First-principles data

At the WC level, rock-salt CsF (Fm$\bar{3}$m, no. 225) shows an electron band mass of 0.41 mₑ. At the GGA-PBEsol level, Zn$_3$Ta$_2$O$_8$ (Cmce, no. 64) shows an electron band mass of 0.46 mₑ. According to LAK, CsScSe$_2$ (R$\bar{3}$m, no. 166) has an electron band mass of 0.55 mₑ. According to GGA-PBEsol, HfSi$_2$C$_3$ (P3m1, no. 156) has an electron band mass of 1.75 mₑ. According to GGA-PBEsol, ordered K$_{0.5}$Rb$_{0.5}$TlO (Cm, no. 8) has an electron band mass of 0.39 mₑ. At the r2SCAN meta-GGA level, Mg3CdZn2Se6 (P3m1) shows an electron band mass of 0.17 mₑ. According to r2SCAN meta-GGA, Ca$_3$PbO$_5$ (P$\bar{4}$3m, no. 215) has an electron band mass of 0.38 mₑ. At the r2SCAN meta-GGA level, ordered AlP$_{0.4}$As$_{0.4}$Sb$_{0.2}$ (Imm2, no. 44) shows an electron band mass of 0.33 mₑ. According to DFT-LDA, AlNbO$_4$ (P2$_1$2$_1$2, no. 18) has an electron band mass of 1.24 mₑ. According to GGA-PBEsol, LuAl$_2$GaN$_4$ (Pmm2, no. 25) has an electron band mass of 0.45 mₑ. According to HSE06 hybrid DFT, NaAlHfO4 (I-4) has an electron band mass of 0.54 mₑ. At the HSE06+D3(BJ) level, Zr2SnS2Se4 (P3m1) shows an electron band mass of 0.44 mₑ. According to r2SCAN-L, ordered In$_{0.5}$Ga$_{0.25}$Al$_{0.25}$Sb$_{0.75}$As$_{0.25}$ (P1, no. 1) has an electron band mass of 0.03 mₑ. At the SOGGA11 level, CaAlAsO (P63mc) shows an electron band mass of 0.30 mₑ. According to GGA-PBEsol, RbKCaH4 (I4mm) has an electron band mass of 0.79 mₑ. At the rVV10 level, VGe2I6 (C2/m) shows an electron band mass of 0.40 mₑ.